First-principles data

Calculations on AuI (space group P42/ncm) with r2SCAN+rVV10 yield an exfoliation energy of 16.9 meV/Å² and an exfoliation energy without the dispersion term of 4.0 meV/Å². With r2SCAN+rVV10, we obtain for Na₃TaTe₄ (space group No. 215) a net magnetic moment of 0.00 μB/atom.